{"compound": "pristine Rh(111)", "system": "Mo atom (bonded to 5 Cl, and to 3 Rh of the surface) of intact adsorbed MoCl5, at a coverage of 1.01/nm²", "method": "r2SCAN on r2SCAN+rVV10 geometries", "remark": "includes a rearrangement of the slab", "ground-state q_Bader(Mo) [e]": 1.58, "Q_Bader of Mo (final state, incl. core-hole charge) [e]": 1.13, "ground-state μ_spin(Mo) [μ_B]": 1.15, "local spin magnetic moment on Mo in the core-hole state [μ_B]": 0.07, "change in adsorbate Bader electron population from the ground state to the core-hole state (overestimates electron transfer)": 1.24}
{"compound": "pristine Mo(110)", "system": "surface Mo atom (bonded to 10 Mo, and to I of the adsorbate; level with the adsorbate-free surface's top heavy atom; one of 2 alike) beside intact adsorbed HI, at a coverage of 0.89/nm²", "method": "r2SCAN on r2SCAN+rVV10 geometries", "remark": "at best metastable, as a reacted form is lower", "ground-state q_Bader(Mo) [e]": 0.03, "Q_Bader of Mo (final state, incl. core-hole charge) [e]": -0.40}
{"compound": "bare bixbyite In2O3(111)", "system": "Mo atom (bonded to 2 O and 2 Cl, and to O of the surface) of intact adsorbed MoO2Cl2, coverage 0.56 per nm²", "method": "r2SCAN on r2SCAN+rVV10 geometries", "remark": "at best metastable, as a reacted form is lower; less sure, as electrons probably drifted into a level that the hole pulls down", "Q_Bader of Mo (final state, incl. core-hole charge) [e]": 2.18, "change in adsorbate Bader electron population from the ground state to the core-hole state (overestimates electron transfer)": 0.60}